Calculated properties

DD-PBE0 on HSE06 geometries gives the W_Hf–H_i pair in ordered Hf0.5Zr0.5O2 [Pc, #7] (polar orthorhombic phase, Hf and Zr in alternate (001) planes, charge +1, spin 1, about C1 symmetry, nucleus: O with 1 W at 2.07 Å, 2 Zr at 2.15 to 2.28 Å and 1 Hf at 2.23 Å, 2.07 Å from the atom with the most spin) an isotropic ¹⁷O hyperfine coupling a of 1.00 MHz, an axial ¹⁷O hyperfine coupling b (A∥ = a + 2b) of 2.26 MHz and a net spin on the atom (in its Voronoi cell) of 0.070 electrons.
HSE06 gives the P_Si–Ti_Hf pair in zircon-type hafnium silicate (charge -1, spin 1, about Cs symmetry, nucleus: O with 1 Si at 1.60 Å, 1 Hf at 2.16 Å and 1 Ti at 2.19 Å, 2.19 Å from the atom with the most spin, mean of 2 alike) an isotropic ¹⁷O hyperfine coupling a of 2.33 MHz, an axial ¹⁷O hyperfine coupling b (A∥ = a + 2b) of 0.47 MHz, a quadrupole coupling eQVzz/h of ¹⁷O of -2.80 MHz, a field-gradient asymmetry η of 0.78, a net spin on the atom (in its Voronoi cell) of 0.024 electrons and a net s spin on the atom (in its PAW sphere) of -0.001 electrons.
DD-PBE0 on HSE06 geometries gives Ga on Zr's site next to a vacancy of O in monoclinic ZrO2 [P21/c] (charge +2, spin 1/2, on the O site with 3 Zr at a mean 2.09 Å, about C1 symmetry, nucleus: O with 1 Ga at 1.97 Å and 2 Zr at 2.18 to 2.68 Å, with the most spin) an isotropic ¹⁷O hyperfine coupling a of -48.7 MHz, an axial ¹⁷O hyperfine coupling b (A∥ = a + 2b) of -124 MHz, a quadrupole coupling eQVzz/h of ¹⁷O of -12.4 MHz and a net spin on the atom (in its Voronoi cell) of 0.823 electrons.
HSE06 predicts that the Ca_Al–H_i pair in α-alumina [R-3c, #167] (charge +1, spin 1/2, about C1 symmetry, nucleus: O with 4 Al at 1.86 to 1.99 Å, 2.58 Å from the atom with the most spin) has an isotropic ¹⁷O hyperfine coupling a of -3.94 MHz, an axial ¹⁷O hyperfine coupling b (A∥ = a + 2b) of -5.09 MHz, a quadrupole coupling eQVzz/h of ¹⁷O of 2.17 MHz, a field-gradient asymmetry η of 0.54, a net spin on the atom (in its Voronoi cell) of 0.027 electrons and a net s spin on the atom (in its PAW sphere) of 0.001 electrons.
r2SCAN on HSE06 geometries predicts that Be on Ga's site next to In on Ga's site in β-Ga2O3 [C2/m] (charge 0, spin 1/2, on the Ga site with 4 O at a mean 1.84 Å and the Ga site with 6 O at a mean 2.00 Å, about C1 symmetry, nucleus: O with 3 Ga at 1.85 to 1.94 Å, 2.77 Å from the atom with the most spin) (remark: in a test radical the isotropic part was over 25% off the all-electron value) has an isotropic ¹⁷O hyperfine coupling a of -3.08 MHz and an axial ¹⁷O hyperfine coupling b (A∥ = a + 2b) of -4.33 MHz.
PBEsol on HSE06 geometries predicts that In on Hf's site next to Ta on Hf's site in monoclinic HfO2 [P21/c] (charge +1, spin 1/2, about C1 symmetry, nucleus: O with 3 Hf at 2.04 to 2.19 Å, 2.7 Å from the atom with the most spin) has an isotropic ¹⁷O hyperfine coupling a of -6.92 MHz, an axial ¹⁷O hyperfine coupling b (A∥ = a + 2b) of -13.8 MHz and a net spin on the atom (in its Voronoi cell) of 0.088 electrons.
HSE06 gives the Si_Y–H_i pair in C-type yttrium oxide (charge +1, spin 1/2, on the Y site with 6 O at a mean 2.28 Å, about C1 symmetry, nucleus: O with 1 Si at 1.66 Å and 3 Y at 2.37 to 2.68 Å, 1.66 Å from the atom with the most spin) (remark: this charge is never the stable one) an isotropic ¹⁷O hyperfine coupling a of -41.6 MHz, an axial ¹⁷O hyperfine coupling b (A∥ = a + 2b) of -8.27 MHz, a quadrupole coupling eQVzz/h of ¹⁷O of -3.68 MHz, a field-gradient asymmetry η of 0.41, a net spin on the atom (in its Voronoi cell) of 0.051 electrons and a net s spin on the atom (in its PAW sphere) of 0.005 electrons.
r2SCAN on HSE06 geometries gives the point defect Re_Mg in rocksalt magnesium oxide (charge +1, spin 1, about D4h symmetry, nucleus: O with 6 Mg at 2.07 to 2.12 Å, 4.69 Å from the atom with the most spin, mean of 16 alike) (remark: in a test radical the isotropic part was over 25% off the all-electron value) an isotropic ¹⁷O hyperfine coupling a of -0.38 MHz and an axial ¹⁷O hyperfine coupling b (A∥ = a + 2b) of -0.17 MHz.
r2SCAN on HSE06 geometries predicts that the C_O–Zr_Si pair in low quartz (silica) (charge +1, spin 1/2, about C1 symmetry, nucleus: O with 1 Si at 1.61 Å and 1 Zr at 1.93 Å, 2.8 Å from the atom with the most spin) (remark: a lower, rearranged state exists; in a test radical the isotropic part was over 25% off the all-electron value) has an isotropic ¹⁷O hyperfine coupling a of -11.6 MHz and an axial ¹⁷O hyperfine coupling b (A∥ = a + 2b) of -5.37 MHz.